First-principles data

r2SCAN+rVV10 gives a surface F atom (bonded to 2 Y; level with the surface's top heavy atom; one of 2 alike) of fluorinated (111) surface of cubic bixbyite Y2O3 with 3.1 bridging F atoms per nm² a shortest F–Y bond of 2.33 angstrom and a longest F–Y bond length of 2.39 angstrom.